Calculated properties

Crystal & Case & Functional & Remark & Most stable charge state over the full EF range of the a-InGaZnO₄ bandgap [e] \\
\hline
interstitial H near the interface of amorphous SiO₂ on amorphous InGaZnO₄ (model 2) & within amorphous InGaZnO₄, 0.1 Å off interface 1, attached to 1 O in charge state q = +1, to 1 In and 1 Zn in charge state q = -1 & HSE06 & one site in one model; shallow levels aren't counted & 1 \\